First-principles data

- CoCuNi$_2$(110) surface [P4/mmm], 5.2 Å slab: HSE12s (remark: doubtful: it includes the strain energy of another functional's geometry) surface energy 0.79 J/m²
- AsCu$_4$(110) surface [I4/m], 8.2 Å slab: N12 surface energy 0.42 J/m²